DFT results

According to LAK on r2SCAN geometries, an O atom (bonded to 1 In, 1 Ga and 1 Zn at 1.82 to 2.14 Å) in InGaZnO4 (amorphous, low density, 5.53 g/cm³) (quenched sample no. 6, free of defects) (remark: such values missed their lab check; a learned potential made the glass; the sign means little, as η is near 1) has a ¹⁷O NMR quadrupolar coupling parameter C_Q of 4.42 MHz.